First-principles data

1. HfSiO4 (I41/amd), Al on Si's site next to interstitial H, charge +1, spin 1/2, about C1 symmetry, nucleus: O with 1 Al at 1.81 Å and 2 Hf at 2.20 to 2.33 Å, with the most spin: DFT-HSE06 isotropic ¹⁷O hyperfine coupling a -48.9 MHz, axial ¹⁷O hyperfine coupling b (A∥ = a + 2b) -125 MHz, quadrupole coupling eQVzz/h of ¹⁷O -14.3 MHz, field-gradient asymmetry η 0.18, net spin on the atom (in its Voronoi cell) 0.834 electrons, net s spin on the atom (in its PAW sphere) 0.012 electrons
2. α-quartz SiO2 (P3221), S on O's site next to interstitial O, charge -1, spin 1/2, about C1 symmetry, nucleus: O with 2 Si at 1.62 Å, 2.77 Å from the atom with the most spin: r2SCAN on HSE06 geometries (remark: this charge is never the stable one; in a test radical the isotropic part was over 25% off the all-electron value) isotropic ¹⁷O hyperfine coupling a -9.69 MHz, axial ¹⁷O hyperfine coupling b (A∥ = a + 2b) -3.31 MHz
3. rutile SnO2 (P42/mnm), F on O's site next to N on O's site, charge +1, spin 1/2, about C2v symmetry, nucleus: O with 3 Sn at 2.07 Å, 2.94 Å from the atom with the most spin, mean of 4 alike: DFT-HSE06 isotropic ¹⁷O hyperfine coupling a -0.18 MHz, axial ¹⁷O hyperfine coupling b (A∥ = a + 2b) -1.55 MHz, quadrupole coupling eQVzz/h of ¹⁷O 6.41 MHz, field-gradient asymmetry η 0.09, net spin on the atom (in its Voronoi cell) 0.006 electrons, net p spin on the atom (in its PAW sphere) 0.005 electrons
4. HfZrO$_{4}$ (Pc, #7), substitutional W on the Hf site next to interstitial O, polar orthorhombic phase, Hf and Zr in alternate (001) planes, charge +1, spin 1/2, about C1 symmetry, nucleus: O with 1 W at 1.95 Å, 1 O at 1.97 Å and 2 Zr at 2.31 to 2.53 Å, part of the defect and with the most spin: DFT-HSE06 (remark: this charge is never the stable one) isotropic ¹⁷O hyperfine coupling a -51.0 MHz, axial ¹⁷O hyperfine coupling b (A∥ = a + 2b) -98.4 MHz, quadrupole coupling eQVzz/h of ¹⁷O -7.04 MHz, field-gradient asymmetry η 0.74, net spin on the atom (in its Voronoi cell) 0.600 electrons, net s spin on the atom (in its PAW sphere) 0.010 electrons
5. monoclinic HfO$_{2}$ (P2$_{1}$/c, #14), substitutional Ca on the Hf site next to substitutional S on the O site, charge -1, spin 1/2, on the O site with 3 Hf at a mean 2.08 Å, about C1 symmetry, nucleus: O with 2 Hf at 1.97 to 2.03 Å and 1 Ca at 2.22 Å, 3.11 Å from the atom with the most spin: DD-PBE0 on HSE06 geometries (remark: this charge is never the stable one) isotropic ¹⁷O hyperfine coupling a -5.62 MHz, axial ¹⁷O hyperfine coupling b (A∥ = a + 2b) -2.74 MHz, quadrupole coupling eQVzz/h of ¹⁷O -1.11 MHz, net spin on the atom (in its Voronoi cell) 0.018 electrons
6. rutile GeO$_{2}$, substitutional Mn on the Ge site, charge -1, spin 2, about D2h symmetry, nucleus: O with 2 Ge at 1.81 Å and 1 Mn at 2.04 Å, 2.04 Å from the atom with the most spin, mean of 2 alike: r2SCAN on HSE06 geometries (remark: in a test radical the isotropic part was over 25% off the all-electron value) isotropic ¹⁷O hyperfine coupling a -26.4 MHz, axial ¹⁷O hyperfine coupling b (A∥ = a + 2b) -1.82 MHz
7. alpha-Al$_{2}$O$_{3}$ (R-3c, #167), substitutional La on the Al site next to substitutional Zn on the Al site, charge 0, spin 1/2, about C1 symmetry, nucleus: O with 2 Al at 1.87 to 1.91 Å, 1 Zn at 2.06 Å, 1 O at 2.14 Å and 1 La at 2.19 Å, 2.14 Å from the atom with the most spin: PBEsol on HSE06 geometries isotropic ¹⁷O hyperfine coupling a -55.3 MHz, axial ¹⁷O hyperfine coupling b (A∥ = a + 2b) -52.2 MHz, quadrupole coupling eQVzz/h of ¹⁷O -4.34 MHz, net spin on the atom (in its Voronoi cell) 0.318 electrons
8. m-ZrO$_{2}$, substitutional Ta on the Zr site next to the H interstitial, charge -1, spin 1/2, about C1 symmetry, nucleus: O with 3 Zr at 2.09 to 2.25 Å, 1 H at 2.17 Å and 1 Ta at 2.17 Å, 2.17 Å from the atom with the most spin: DFT-HSE06 isotropic ¹⁷O hyperfine coupling a 3.23 MHz, axial ¹⁷O hyperfine coupling b (A∥ = a + 2b) -3.07 MHz, quadrupole coupling eQVzz/h of ¹⁷O -1.50 MHz, field-gradient asymmetry η 0.66, net spin on the atom (in its Voronoi cell) 0.031 electrons, net p spin on the atom (in its PAW sphere) 0.004 electrons
9. cubic Y$_{2}$O$_{3}$ (Ia-3, #206), substitutional Al on the Y site next to interstitial O, charge +1, spin 1/2, on the Y site with 6 O at a mean 2.28 Å, about C1 symmetry, nucleus: O with 3 Y at 2.25 to 2.34 Å and 1 O at 2.52 Å, with the most spin: DD-PBE0 on HSE06 geometries (remark: this charge is never the stable one) isotropic ¹⁷O hyperfine coupling a -44.1 MHz, axial ¹⁷O hyperfine coupling b (A∥ = a + 2b) -120 MHz, quadrupole coupling eQVzz/h of ¹⁷O -14.1 MHz, net spin on the atom (in its Voronoi cell) 0.805 electrons
10. β-Ga$_{2}$O$_{3}$ (C2/m, #12), substitutional Hf on the Ga site next to substitutional Mg on the Ga site, charge +1, spin 1/2, on the Ga site with 6 O at a mean 2.00 Å and the Ga site with 6 O at a mean 2.00 Å, about C1 symmetry, nucleus: O with 3 Ga at 1.85 to 1.93 Å, 2.75 Å from the atom with the most spin: DD-PBE0 on HSE06 geometries isotropic ¹⁷O hyperfine coupling a -5.66 MHz, axial ¹⁷O hyperfine coupling b (A∥ = a + 2b) -5.97 MHz, quadrupole coupling eQVzz/h of ¹⁷O 6.66 MHz, net spin on the atom (in its Voronoi cell) 0.031 electrons
11. MgO, substitutional N on the O site next to the H interstitial, charge -1, spin 1/2, about Cs symmetry, nucleus: O with 1 H at 1.98 Å and 6 Mg at 2.05 to 2.19 Å, 1.98 Å from the atom with the most spin: DD-PBE0 on HSE06 geometries (remark: this charge is never the stable one) isotropic ¹⁷O hyperfine coupling a -71.8 MHz, axial ¹⁷O hyperfine coupling b (A∥ = a + 2b) -15.3 MHz, quadrupole coupling eQVzz/h of ¹⁷O -0.09 MHz, net spin on the atom (in its Voronoi cell) 0.088 electrons
12. hexagonal La2O3 (P-3m1), Fe on La's site, charge +3, spin 2, about C1 symmetry, nucleus: O with 1 Fe at 1.71 Å and 3 La at 2.47 to 2.50 Å, 1.71 Å from the atom with the most spin: DD-PBE0 on HSE06 geometries (remark: this charge is never the stable one; a lower, rearranged state exists) isotropic ¹⁷O hyperfine coupling a -5.57 MHz, axial ¹⁷O hyperfine coupling b (A∥ = a + 2b) 6.95 MHz, quadrupole coupling eQVzz/h of ¹⁷O -8.97 MHz, net spin on the atom (in its Voronoi cell) 0.019 electrons
13. ZnO, substitutional Mn on the Zn site, charge 0, spin 5/2, about C3v symmetry, nucleus: O with 3 Zn at 1.96 to 1.97 Å and 1 Mn at 2.03 Å, 2.03 Å from the atom with the most spin, mean of 3 alike: PBEsol on HSE06 geometries isotropic ¹⁷O hyperfine coupling a -6.57 MHz, axial ¹⁷O hyperfine coupling b (A∥ = a + 2b) -0.62 MHz, quadrupole coupling eQVzz/h of ¹⁷O 1.20 MHz, net spin on the atom (in its Voronoi cell) 0.093 electrons
14. zircon-type ZrSiO$_{4}$, substitutional N on the O site next to substitutional P on the Si site, charge -1, spin 1/2, about C1 symmetry, nucleus: O with 1 P at 1.55 Å and 2 Zr at 2.25 to 2.27 Å, 2.27 Å from the atom with the most spin: DD-PBE0 on HSE06 geometries (remark: this charge is never the stable one) isotropic ¹⁷O hyperfine coupling a 6.01 MHz, axial ¹⁷O hyperfine coupling b (A∥ = a + 2b) -1.23 MHz, quadrupole coupling eQVzz/h of ¹⁷O -5.24 MHz, net spin on the atom (in its Voronoi cell) 0.039 electrons
15. bixbyite In$_{2}$O$_{3}$, substitutional Ir on the In site, charge +2, spin 1, on the In site with 6 O at a mean 2.18 Å, about Ci symmetry, nucleus: O with 4 In at 2.10 to 2.28 Å, 4.01 Å from the atom with the most spin, mean of 2 alike: DFT-HSE06 isotropic ¹⁷O hyperfine coupling a -3.62 MHz, axial ¹⁷O hyperfine coupling b (A∥ = a + 2b) -1.25 MHz, quadrupole coupling eQVzz/h of ¹⁷O -1.56 MHz, field-gradient asymmetry η 0.26, net spin on the atom (in its Voronoi cell) 0.026 electrons, net s spin on the atom (in its PAW sphere) 0.001 electrons